Simulation summary

MACE-MPA-0 (machine-learned potential) run on cubic arsenic monosulfide in F-43m, no. 216 (remark: doubtful: it includes the strain energy of another functional's geometry) finished: relative total energy (C2/c phase taken as zero) = 606.3 meV atom⁻¹